Simulation summary

We ran r2SCAN on interstitial F in amorphous InGaZnO4 (charge -1, as a fluoride ion, with F bonded to Ga at 2.06 Å, Ga at 2.23 Å, In at 2.24 Å, In at 2.61 Å) (remark: a learned potential made the glass) and found that its highest harmonic vibrational frequency of the defect atoms (host fixed) is 363 cm-1 and its Bader charge of that F is -0.81 e.